Crystal & Symmetry & Case & Functional & Remark & Result \\
\hline
hydroxylated w-ZnO(0001) with a bridging OH density of 5.6 nm⁻² & - & band of the bend of OH bonded to three Zn (mixed with the bend of OH bonded to Mo and Zn; the lower in wavenumber of 2 such; one mode per cell) at the reacting site after the step O-H* + MoO2Cl2 → O-MoO2Cl* + HCl, A_cell = 1.1 nm² & rev-vdW-DF2 & not checked against measurements; the slab has an unscreened polarization field; the product may have lower forms & infrared intensity (per cell, field normal to the surface) 1.7 km/mol \\
slab model of the antipolar orthorhombic Pbca Hf0.5Zr0.5O2 (100) surface (free-standing, 6 cation layers) & - & indices based on a 10.0 × 5.2 × 5.1 Å unit cell, layered Hf/Zr ordering, 3 adsorbed H2O per face, 27 Å² surface cell & one-shot HSE06 on r2SCAN+rVV10 orbitals and geometries & the same calculation in r2SCAN+rVV10 missed its lab check & surface energy (mean of both faces, relative to the crystal and free H2O at 0 K) -0.29 J/m2; energy change from the bare film (per H2O taken up, negative if favorable) -1.182 eV \\
fcc Ir & Fm-3m & Cr migration by the vacancy mechanism, path: the lowest for long-range travel, on Ir's site, paired with a vacancy of Ir & r²SCAN & a rival form or path lies close; the same calculation in PBEsol missed its lab check & migration volume (positive if pressure raises the barrier) 2.9 Å³; slope of the migration barrier with tensile biaxial strain in the (111) plane (minimum over orientations) -164 meV/%; slope of the migration barrier with tensile biaxial strain in the (111) plane (maximum over orientations) -68 meV/%; slope of the migration barrier with tensile strain under uniaxial stress along [100] (minimum over orientations) -155 meV/%; slope of the migration barrier with tensile strain under uniaxial stress along [100] (maximum over orientations) 33 meV/% \\
an interstitial O2 molecule in amorphous InGaZnO4 (cooled at 270 K/ps) & - & mean over sites beside voids, Fermi level at the conduction band minimum, against O2 gas & DD-PBE0 & a learned potential made the glass; not checked against measurements, and a related check on crystals missed; without dispersion & formation energy (charge 0) 0.74 eV; formation energy (charge -1) -0.45 eV; formation energy (charge -2) -1.25 eV \\
aqueous equilibrium [La(H2O)9]³⁺ + C6H5O7³⁻ ⇌ [La(C6H5O7)(H2O)6] + 3 H2O & - & ligand, in any protonation state: citrate & LC-ωPBE-D3(BJ)/SMD//B3LYP-D4 with no outer waters & the same calculation in ωB97M-V/SMD missed its lab check; the method's mean absolute error on like measurements is 8.8 log units & log10 of the binding constant at 25 °C 16.3 \\
[Ru(NH3)5(OH)]²⁺ in aqueous solution & - & octahedral, S = 1/2 & ωB97M-V/SMD//B3LYP-D4 with no outer waters & - & lowest Wiberg bond order from Ru to ammonia 0.35; highest Wiberg bond order from Ru to ammonia 0.39; Wiberg bond order from Ru to hydroxide 0.68 \\
wurtzite GaN (0001) slab model (space group P63mc, 4 cation layers, no substrate) & - & 2×2 slab, F⁻ on the positive side and H⁺ on the negative side, each at a coverage of 3 per 35 Å² & r2SCAN+rVV10 & not checked against measurements; sensitive to the arrangement of H; the k-mesh can miss a band edge & ionisation energy (polarization's positive face) 7.61 eV; ionisation energy (polarization's negative face) 4.41 eV; electron affinity (polarization's positive face) 5.17 eV; electron affinity (polarization's negative face) 1.97 eV; calculated band gap (counting any surface states) 2.44 eV \\
Ca2Pd3Ge & R-3m & averaged over orientations, single crystal with fully diffuse surfaces & r2SCAN + a Boltzmann size-effect model & not checked against measurements; its bulk resistivity comes from a calculation that missed its lab check & square-wire resistivity at 295 K (5 nm wide) 60.9 μΩ cm; square-wire resistivity at 295 K (10 nm wide) 37.7 μΩ cm; square-wire resistivity at 295 K (20 nm wide) 25.9 μΩ cm; square-wire resistivity at 295 K (50 nm wide) 18.8 μΩ cm \\
surface reaction CH3CH2O_ads → CH3CHO_ads + H_ads on single-crystal Mo(110) & - & - & rev-vdW-DF2 & not checked against measurements & reaction energy (each species adsorbed separately) -0.13 eV \\
H-passivated AlN(0001), except at the reaction site & - & reaction H2(g) + C2H5* → H* + C2H6(g) (exchange with a surface group; the molecule's H atom bonds to the surface group's C atom, and the rest of the molecule stays on the surface) at a surface Al atom, H-covered to 0.75 monolayer, next to an H-covered Al, 1.00 nm² periodic surface cell & r2SCAN+rVV10 & not checked against measurements; the saddle covers only part of the step & activation barrier (from the adsorbed state) 1.06 eV; transition-state energy (relative to the separated reactants) 0.68 eV; reverse barrier (from an intermediate) 1.20 eV \\
hexagonal rhenium diboride & - & cell and coordinates from the r²SCAN meta-GGA & r2SCAN with spin–orbit coupling & - & mean Fermi velocity 8.46 ×10⁵ m/s \\
In-Ga-Zn oxide (amorphous, 2:1:1 metal atomic ratio) & - & O atom (bonded to 2 In, 1 Ga and 1 Zn; to 2 In and 1 Zn without the defect; 3.57 Å from the defect) at interstitial H (charge +1; as a hydroxyl; nearest metals In at 2.6 Å, In at 2.8 Å, Ga at 2.8 Å, In at 2.9 Å and Ga at 3.1 Å) & r²SCAN & such values missed their lab check; a learned potential made the glass & quadrupole coupling C_Q of ¹⁷O 1.20 MHz; field-gradient asymmetry η 0.86 \\
isolated Ru atom adsorbed on W(110) covered by two pseudomorphic Pd overlayers & - & - & r2SCAN+rVV10 & not checked against measurements; the adatom is metastable, as it's lower once it enters or rearranges the surface; a lower route may have been missed; the added element's arrangement is assumed & barrier for exchange with a surface atom 0.710 eV \\
monoclinic HfO2 & P21/c & Pd on Hf's site, net spin 1 μB at charge -1 and 0 μB at charge -2, in a metastable form at charge -1 & r²SCAN & this method missed its lab check & transition level above valence band (-1/-2) 1.47 eV; transition level below conduction band (-1/-2) 3.11 eV \\
the reaction CH2CHCCH* → CH2CHCC* + H* on Ru(10-15) & - & - & optB88-vdW//rev-vdW-DF2 & not checked against measurements & reaction energy (each species adsorbed separately) -0.46 eV \\
amorphous Si3N4 film surface with NH2 and NH site densities of 4.3 and 4.3 nm⁻², respectively & - & reaction NH2* + BuNH2 → C4H10N* + NH3 (BuNH2 = butylamine), slab cell with a surface area of 1.16 nm² & HSE06-D3(BJ)//r2SCAN+rVV10 & r2SCAN+rVV10 missed its lab check on barriers; a higher saddle may lie on the way; its edge-sharing tetrahedra may be unusually reactive; one patch of a glass that a learned potential made; the slab has a lower form & activation barrier (from the adsorbed state) 1.80 eV; transition-state energy (relative to the separated reactants) 0.88 eV \\
gas-phase reaction Si(SiCl3)(OMe)3 → Si(OMe)3 + SiCl3 & - & - & a collision-limit estimate on r2SCAN-D4//PBE0-D3(BJ) & not checked against measurements & log10 of an upper bound on the high-pressure rate constant in s⁻¹ (200 °C) -14.9; log10 of an upper bound on the high-pressure rate constant in s⁻¹ (300 °C) -8.8; log10 of an upper bound on the high-pressure rate constant in s⁻¹ (400 °C) -4.5 \\
model of the native oxide film on cobalt, wurtzite CoO(0001) with bridging OH at a surface density of 5.7 nm⁻² & - & reaction HfCl4 → HfCl3* + Cl* at a full inhibitor layer of butanethiol (bound by BuSH + OH* → C4H9S* + H2O; 5.7 per nm²), A = 1.40 nm², P = 10 Pa & transition-state theory on optB88-vdW//r2SCAN+rVV10 & not checked against measurements; a structure isn't fully relaxed; from a constrained structure, not a true saddle; this method nearly closes the oxide's gap; with estimated vibrations & log10 of the rate constant of the reaction from the adsorbed state in s⁻¹ (250 °C) -20.7 \\
BiPbPd2 & Cm, monoclinic & geometry optimized at the r²SCAN level, axis convention c < a < b & LAK & - & product ρλ of resistivity and mean free path (constant mean free path, from the conductivity's mean over directions) 20.1 ×10⁻¹⁶ Ω m² \\
inward diffusion of O at the Si-terminated MnP-type RhSi(011) surface & - & axes b < a < c, 1.3 O atoms/nm², from its most stable site on the surface to that up to 2.15 Å deep & rev-vdW-DF2 + harmonic transition-state theory & not checked against measurements & log10 of the rate constant in s⁻¹ (200 °C) -14.2; log10 of the rate constant in s⁻¹ (300 °C) -9.5; log10 of the rate constant in s⁻¹ (400 °C) -6.2 \\
LaRuSi3 & I4mm, tetragonal & cell and coordinates from the r²SCAN meta-GGA & r2SCAN + Boltzmann transport with a constant mean free path & this method missed its lab check; the bands' parts of the mean Hall coefficient nearly cancel, so unequal scattering could change even its sign & apparent carrier density from the size of the mean Hall coefficient at 295 K 4.78 ×10²² cm⁻³; Hall mobility at 295 K per nm of mean free path 0.770 cm²/(V s) \\
gas-phase silylation reaction Ta(CH3)3Cl2 + SiH4 → Ta(SiH3)(CH3)3Cl + HCl & - & - & ωB97X-D3(BJ) & - & Ta-Si distance (new bond in the first product) 2.58 Å; Ta-Si Mayer bond order (new bond in the first product) 1.01; Hirshfeld charge on the Ta in the first product 0.59 e; H-Cl distance (new bond in the second product) 1.28 Å; H-Cl Mayer bond order (new bond in the second product) 0.99 \\
unmodified TiN (100) surface & - & ordered monolayer of the thiol C11H24S (R-SH → RS* + ½ H2, R = undecyl), 3.2 molecules/nm², 2 per cell & rev-vdW-DF2 & - & number of gauche bonds in the tails 0 per cell; mean number of bonds to the surface 2 per molecule; mean bond length from the molecule's S to the surface's Ti 2.62 Å \\
layered hexagonal (held flat) Ga0.75Sc0.25N with In on 2.08% of the cation sites & - & stress-free, one quasi-random Ga35Sc12InN48 cell & DFT-LDA & not checked against measurements & energy relative to the wurtzite phase 252.2 meV per formula unit \\
pristine copper (111) substrate & - & O atom (bonded to H and C, and to Cu of the surface) of intact adsorbed EtOH, surface concentration Γ = 1.14 nm⁻² & PBEsol ΔSCF on r2SCAN+rVV10 geometries & - & core-level O 1s binding energy (from the Fermi level, calibrated to one measured line) 533.04 eV \\
substitutional Ru on Al sites at the Σ3 (112)[1-10] STGB in CsCl-structured RuAl & - & boundary loaded with 1.15 solute atoms per nm² & GGA-PBEsol & not checked against measurements & segregation energy from the same sort of site in bulk RuAl (negative if bound) (most stable site) -1.27 eV \\
reaction Zr(CH3NCH2)* → Zr* + CH3NCH2* on Si-terminated ZrSi2(021) (axes c < a < b) & - & - & rev-vdW-DF2 & - & Zr-N distance in the transition state (breaking bond) 3.10 Å; magnitude of the transition state's imaginary frequency (rigid slab) 41 cm-1; net Bader charge on the adsorbate in the transition state -0.13 e; zero-point correction to the forward barrier -0.02 eV \\
reaction Ta(N(CH3)2)* → Ta(CH3NCH2)* + H* on N-terminated ε-TaN(10-11) & - & - & harmonic transition-state theory on optB88-vdW//rev-vdW-DF2 & the same calculation in rev-vdW-DF2 missed its lab check on barriers; the barrier may be too low, as DFT didn't follow the whole path & log10 of the forward rate constant in s⁻¹ (200 °C) 7.9; log10 of the forward rate constant in s⁻¹ (300 °C) 8.7; log10 of the forward rate constant in s⁻¹ (400 °C) 9.3; log10 of the backward rate constant in s⁻¹ (300 °C, per site at unit coverages) 0.0 \\
surface reaction CHCHCHC(CH)CHC_ads → CCHCHC(CH)CHC_ads + H_ads on single-crystal Rh(111) & - & - & optB88-vdW//rev-vdW-DF2 & the same calculation in rev-vdW-DF2 missed its lab check & activation barrier from the adsorbed reactant 0.51 eV \\
amorphous Si2N2O surface with 1.7 NH2/nm², 3.4 OH/nm² and 3.4 NH/nm² & - & etch step (*NH)(*O)SiF2 + HF(g) + HF(g) → (*O)SiF3···*NH2 + HF(g) (HF adding across the Si-N back bond, with a second HF as the proton's relay; once the site has reacted with 1 HF), before the step, the reacting Si has bonded neighbors F at 1.58 and 1.60 Å, O at 1.62 Å and N at 1.68 Å, simulation cell area 1.18 nm² & transition-state theory on rev-vdW-DF2//r2SCAN+rVV10 & r2SCAN+rVV10 missed its lab check on barriers; a higher saddle may lie on the way; its edge-sharing tetrahedra may be unusually reactive; one patch of a glass that a learned potential made; one site of one small amorphous model; the surface is metastable, as it has a lower form & log10 of the rate constant of crossing the barrier in s⁻¹ (from the adsorbed state, 25 °C) -3.4; log10 of the rate constant of crossing the barrier in s⁻¹ (from the adsorbed state, 250 °C) 2.9; log10 of the rate constant of crossing the barrier in s⁻¹ (from the adsorbed state, 600 °C) 6.3 \\
amorphous Ga-Zn oxide (Ga:Zn = 5:1) & - & O atom (bonded to 1 Ga and 3 Zn; 2.65 Å from the defect) at an O vacancy (charge 0; the missing O was bonded to 2 Ga and 2 Zn; nearest metals Ga at 1.5 Å, Ga at 1.7 Å, Zn at 2.5 Å, Zn at 2.6 Å and Ga at 3.3 Å) & HSE06 on r2SCAN geometries & such values missed their lab check; a learned potential made the glass & quadrupole coupling C_Q of ¹⁷O 2.63 MHz \\
Si(100)-(2×1), with one H on each dimer atom & - & C atom (in CH3Zn; bonded to 3 H and Zn) of reacted ZnMe2 (split into CH3Zn (on Si) and CH3 (on Si)), coverage 0.85 per nm² & PBEsol ΔSCF on r2SCAN+rVV10 geometries & its lab check passed, but had no case like this; other products may be lower; a charge-transfer final state, so the main line may lie higher & core-level C 1s binding energy (from the vacuum level of the adsorbate-free surface, calibrated to one measured line) 288.63 eV \\